Computed values

| Crystal | System | Functional | Remark | Result |
|---|---|---|---|---|
| gas-phase reaction Os(PF3)5 → Os(PF3)4 + PF3 | - | r2SCAN-D4//PBE0-D3(BJ) | this method missed its lab check | reaction enthalpy for bond cleavage at 298 K 215.2 kJ/mol |
| gas-phase reaction GeF2 → GeF + F | - | ωB97M(2)//PBE0-D3(BJ) | - | reaction enthalpy for bond cleavage at 298 K 551.2 kJ/mol |
| gas-phase reaction HfH(NMe2)3 → HfH(NMe2)2 + NMe2 | - | ωB97M(2)//PBE0-D3(BJ) | not checked against measurements | reaction enthalpy for bond cleavage at 298 K 421.8 kJ/mol |
| the gas-phase reaction LaCp3(AsH3) → LaCp3 + AsH3 | - | r2SCAN-D4//PBE0-D3(BJ) | not checked against measurements | reaction enthalpy for bond cleavage at 298 K 38.6 kJ/mol |
| the gas-phase reaction TaPhF4 → TaF4 + Ph | - | PBE0-D3(BJ) | not checked against measurements | reaction enthalpy for bond cleavage at 298 K 326.2 kJ/mol; reaction entropy ΔS_r (298 K, 1 bar) 188 J/(mol K) |
| gas-phase reaction MoO2(acac)2 → MoO(acac)2 + O | acac: acetylacetonato | CCSD(T)//PBE0-D3(BJ) | not checked against measurements; a ground state's spin is unsure | reaction enthalpy for bond cleavage at 298 K 529.3 kJ/mol |
| gas-phase reaction CBr → C + Br | - | PBE0-D3(BJ) | - | reaction enthalpy for bond cleavage at 298 K 347.2 kJ/mol; reaction entropy ΔS_r (298 K, 1 bar) 100 J/(mol K) |
| the gas-phase reaction BH2(NEt2) → BH2 + NEt2 | - | CCSD(T)//PBE0-D3(BJ) | not checked against measurements | reaction enthalpy for bond cleavage at 298 K 547.9 kJ/mol |
| gas-phase reaction BCl(NMe2)2 → B(NMe2)2 + Cl | - | ωB97M(2)//PBE0-D3(BJ) | not checked against measurements | reaction enthalpy for bond cleavage at 298 K 511.2 kJ/mol |
| gas-phase reaction WF5(hmds) → WF5 + hmds | hmds: bis(trimethylsilyl)amido | PBE0-D3(BJ) | not checked against measurements | reaction enthalpy for bond cleavage at 298 K 341.8 kJ/mol; reaction entropy ΔS_r (298 K, 1 bar) 251 J/(mol K) |
| gas-phase reaction La(guan)3 → La(guan)2 + guan | guan: N,N'-diisopropyl-2-dimethylamidoguanidinato | ωB97M(2)//PBE0-D3(BJ) | not checked against measurements; the functionals disagree widely | reaction enthalpy for bond cleavage at 298 K 477.5 kJ/mol |
| gas-phase reaction SiMe3(tBu) → SiMe3 + tBu | - | CCSD(T)//PBE0-D3(BJ) | - | reaction enthalpy for bond cleavage at 298 K 349.0 kJ/mol |
| gas-phase reaction W(CO)5(PF3) → W(CO)4(PF3) + CO | - | PBE0-D3(BJ) | this method missed its lab check | reaction enthalpy for bond cleavage at 298 K 203.5 kJ/mol; reaction entropy ΔS_r (298 K, 1 bar) 143 J/(mol K) |
| gas-phase reaction TiHCl3 → TiHCl2 + Cl | - | CCSD(T)//PBE0-D3(BJ) | - | reaction enthalpy for bond cleavage at 298 K 409.9 kJ/mol |
| gas-phase reaction GaH2(OH) → GaH(OH) + H | - | CCSD(T)//PBE0-D3(BJ) | not checked against measurements | reaction enthalpy for bond cleavage at 298 K 336.4 kJ/mol |
| gas-phase reaction BiCl2(NEt2) → BiCl2 + NEt2 | - | CCSD(T)//PBE0-D3(BJ) | not checked against measurements | reaction enthalpy for bond cleavage at 298 K 196.1 kJ/mol |
| gas-phase reaction TaF5(OH2) → TaF5 + H2O | - | ωB97M(2)//PBE0-D3(BJ) | not checked against measurements | reaction enthalpy for bond cleavage at 298 K 89.6 kJ/mol |
| the gas-phase reaction V(iBu)4 → V(iBu)3 + iBu | - | ωB97M-V//PBE0-D3(BJ) | - | reaction enthalpy for bond cleavage at 298 K 180.9 kJ/mol; Gibbs free energy of reaction at 298 K and 1 bar 123 kJ/mol; Gibbs free energy of reaction at 500 K and 1 bar 81 kJ/mol; Gibbs free energy of reaction at 700 K and 1 bar 39 kJ/mol |
| the gas-phase reaction ReCp(CO)2(thf) → ReCp(CO)(thf) + CO | thf: tetrahydrofuran | CCSD(T)//PBE0-D3(BJ) | not checked against measurements | reaction enthalpy for bond cleavage at 298 K 236.8 kJ/mol |
| gas-phase reaction Hf(NMe2)2(OiPr)2 → Hf(NMe2)(OiPr)2 + NMe2 | - | ωB97M(2)//PBE0-D3(BJ) | not checked against measurements | reaction enthalpy for bond cleavage at 298 K 383.0 kJ/mol |
| gas-phase reaction InMe3(py) → InMe3 + pyridine | py: pyridine | ωB97M-V//PBE0-D3(BJ) | this method missed its lab check | reaction enthalpy for bond cleavage at 298 K 71.4 kJ/mol; Gibbs free energy of reaction at 298 K and 1 bar 25 kJ/mol; Gibbs free energy of reaction at 500 K and 1 bar -7 kJ/mol; Gibbs free energy of reaction at 700 K and 1 bar -39 kJ/mol |
| gas-phase reaction Sb(tBu)3 → Sb(tBu)2 + tBu | - | ωB97M(2)//PBE0-D3(BJ) | - | reaction enthalpy for bond cleavage at 298 K 206.7 kJ/mol |
| the gas-phase reaction SnCl2(NMe2)2 → SnCl2(NMe2) + NMe2 | - | r2SCAN-D4//PBE0-D3(BJ) | not checked against measurements | reaction enthalpy for bond cleavage at 298 K 174.0 kJ/mol |
| gas-phase reaction Sb(vinyl)Cl2 → SbCl2 + vinyl | - | CCSD(T)//PBE0-D3(BJ) | not checked against measurements | reaction enthalpy for bond cleavage at 298 K 276.9 kJ/mol |
| gas-phase reaction Hf(OMe)4(C2H4) → Hf(OMe)4 + C2H4 | - | ωB97M(2)//PBE0-D3(BJ) | not checked against measurements; a ligand is only loosely held | reaction enthalpy for bond cleavage at 298 K 9.6 kJ/mol |
| gas-phase reaction Hf(OMe)3(OEt) → Hf(OMe)2(OEt) + OMe | - | r2SCAN-D4//PBE0-D3(BJ) | not checked against measurements | reaction enthalpy for bond cleavage at 298 K 459.1 kJ/mol |
| gas-phase reaction Os(CO)3 → Os(CO)2 + CO | - | PBE0-D3(BJ) | this method missed its lab check; spin-orbit coupling is treated only roughly; a ground state's spin is unsure | reaction enthalpy for bond cleavage at 298 K 228.2 kJ/mol; reaction entropy ΔS_r (298 K, 1 bar) 130 J/(mol K) |
| gas-phase reaction La(OiPr)3 → La(OiPr)2 + OiPr | - | ωB97M-V//PBE0-D3(BJ) | not checked against measurements | reaction enthalpy for bond cleavage at 298 K 458.1 kJ/mol; Gibbs free energy of reaction at 298 K and 1 bar 406 kJ/mol; Gibbs free energy of reaction at 500 K and 1 bar 368 kJ/mol; Gibbs free energy of reaction at 700 K and 1 bar 329 kJ/mol |
| gas-phase reaction InH2(OH) → InH2 + OH | - | CCSD(T)//PBE0-D3(BJ) | not checked against measurements | reaction enthalpy for bond cleavage at 298 K 389.2 kJ/mol |
| the gas-phase reaction Sn(iPr)(NMe2)3 → Sn(iPr)(NMe2)2 + NMe2 | - | r2SCAN-D4//PBE0-D3(BJ) | not checked against measurements | reaction enthalpy for bond cleavage at 298 K 200.2 kJ/mol |
| gas-phase reaction ZnMe(CH2tBu) → ZnMe + CH2tBu | - | ωB97M-V//PBE0-D3(BJ) | this method missed its lab check | reaction enthalpy for bond cleavage at 298 K 295.2 kJ/mol; Gibbs free energy of reaction at 298 K and 1 bar 245 kJ/mol; Gibbs free energy of reaction at 500 K and 1 bar 208 kJ/mol; Gibbs free energy of reaction at 700 K and 1 bar 171 kJ/mol |
| gas-phase reaction SeF2 → SeF + F | - | r2SCAN-D4//PBE0-D3(BJ) | - | reaction enthalpy for bond cleavage at 298 K 350.3 kJ/mol |